Computed values

KSr3Nb4O12 [Im-3m] | r²SCAN, from the Fermi surface | mean plasma frequency: 4.31 eV
L12 ScAl3 [Pm-3m] | r²SCAN, from the Fermi surface | mean plasma frequency: 5.94 eV
cubic intermetallic Nb3Mo [Pm-3m] | r²SCAN, from the Fermi surface | mean plasma frequency: 7.14 eV
monoclinic hafnium nitride Hf5N2 [C2/c] | r²SCAN, from the Fermi surface | mean plasma frequency: 2.22 eV
Mo3Ir [Pm-3n] | r²SCAN, from the Fermi surface | mean plasma frequency: 4.46 eV
tetragonal copper zinc phosphide Cu5ZnP [P4/mmm] | r²SCAN, from the Fermi surface | mean plasma frequency: 6.57 eV
orthorhombic Ni2Ge | r²SCAN, from the Fermi surface | mean plasma frequency: 4.16 eV
orthorhombic palladium silicide Pd4Si [Cmmm] | r²SCAN, from the Fermi surface | mean plasma frequency: 5.38 eV
rhombohedral Ti2PTe2 [R-3m] | r²SCAN, from the Fermi surface | mean plasma frequency: 3.32 eV
cubic Sr3Sb4O12 [Im-3m] | r²SCAN, from the Fermi surface | mean plasma frequency: 3.20 eV
hexagonal intermetallic Ba3CaGa3 [P63/mmc] | r²SCAN, from the Fermi surface | mean plasma frequency: 1.82 eV
tetragonal intermetallic Pr2Ni2Cd [P4/mbm] | r²SCAN, from the Fermi surface | mean plasma frequency: 3.41 eV
orthorhombic intermetallic Ca3Au2Bi2 [Immm] | r²SCAN+rVV10, from the Fermi surface | mean plasma frequency: 2.20 eV
orthorhombic intermetallic Na3Ag [Pmmn] | r²SCAN, from the Fermi surface | mean plasma frequency: 4.89 eV
orthorhombic intermetallic Zr2Zn2Al [Cmmm] | r²SCAN, from the Fermi surface | mean plasma frequency: 3.15 eV
tetragonal intermetallic Ti3Ag [P4/nmm] | r²SCAN, from the Fermi surface | mean plasma frequency: 3.60 eV